Simulation summary

ordered MoSe₁.₅Te₀.₅ in P3m1, +0.75% biaxial strain in the (0001) plane
functional: PBE+D3(BJ)
strain component in the direction normal to (0001): -0.310 %

Mo4SSe7 in P3m1, -1% biaxial strain in the (0001) plane
functional: r2SCAN+D3(BJ)
strain component in the direction normal to (0001): 0.456 %